Simulation summary

[r2SCAN+rVV10] WMo2Se2Te4 in P3m1, +2% biaxial strain in the (0001) plane: theoretical min. direct gap = 0.413 eV
[LDA+SOC] Zr2PdSb3 in P-4m2, +3% biaxial strain in the (001) plane: density of states within about 0.2 eV of the Fermi energy = 0.557 states/eV per atom
[PBEsol+D3] defect chalcopyrite ZnGa2S4: theoretical min. direct gap = 2.328 eV
[rVV10] HfW3Se7Te in P3m1: lowest zone-center optical phonon frequency (negative if imaginary) = 12.69 1/cm